DFT results

[DFT (r2SCAN)] low-density amorphous InGaZnO₄ (4.75 g/cm³), In atom (neighbours O at 2.09, 2.16, 2.18, 2.22, 2.24 and 2.35 Å; nearest metal Zn at 3.05 Å; 4.38 Å from the defect) at an O vacancy (charge +1; the missing O was bonded to 3 In; nearest metals In at 2.0 Å, In at 2.3 Å, In at 2.4 Å, Ga at 3.3 Å and Ga at 3.7 Å) (remark: a learned potential made the glass; this form is never the stable one in HSE06): atomic s spin population ρs in the PAW sphere = 0.001 electrons, p-orbital spin population in the atom's PAW sphere = -0.001 electrons, l = 2 spin population in the atom's PAW augmentation sphere = 0.000 electrons